First-principles data

* RaLaMgRuO6 in I-4: r²SCAN + spin-orbit coupling MAE/V 0.20 MJ/m³, E_MAE 0.16 meV per magnetic atom
* tetragonal MnFe in No. 129: r²SCAN + spin-orbit coupling MAE/V -3.58 MJ/m³, E_MAE -0.29 meV per magnetic atom
* trigonal Tl₃PbMn₂Cl₉ in No. 164: r²SCAN + spin-orbit coupling MAE/V -0.0036 MJ/m³, E_MAE -0.0048 meV per magnetic atom
* TiFeSi in P-62m: r²SCAN + spin-orbit coupling MAE/V -0.26 MJ/m³, E_MAE -0.063 meV per magnetic atom
* orthorhombic Ti₂CrIr₅ in No. 55: r²SCAN + spin-orbit coupling MAE/V 0.19 MJ/m³, E_MAE 0.13 meV per magnetic atom, μ₀H_a 1.5 T, dimensionless magnetic hardness (κ) 1.60, theoretical (BH)_max 18 kJ/m³
* monoclinic Fe₅Ni₅Cu₂ in No. 12: r²SCAN + spin-orbit coupling MAE/V 0.097 MJ/m³, E_MAE 0.0082 meV per magnetic atom, μ₀H_a 0.16 T, dimensionless magnetic hardness (κ) 0.23, theoretical (BH)_max 175 kJ/m³
* ScCoNiP2 in I-4m2: r²SCAN + spin-orbit coupling MAE/V -0.053 MJ/m³, E_MAE -0.021 meV per magnetic atom
* tetragonal Mg₈Co in No. 139: r²SCAN + spin-orbit coupling MAE/V 0.059 MJ/m³, E_MAE 0.068 meV per magnetic atom
* orthorhombic TaVPt₂ in No. 65: r²SCAN + spin-orbit coupling MAE/V 0.74 MJ/m³, E_MAE 0.28 meV per magnetic atom
* tetragonal MnCrGeO₆ in No. 102: r²SCAN + spin-orbit coupling MAE/V 0.084 MJ/m³, E_MAE 0.022 meV per magnetic atom
* cubic VCoRuAl in No. 216: r²SCAN + spin-orbit coupling MAE/V -0.061 MJ/m³, E_MAE -0.019 meV per magnetic atom
* tetragonal La₅CoIn in No. 123: r²SCAN + spin-orbit coupling MAE/V -0.27 MJ/m³, E_MAE -0.36 meV per magnetic atom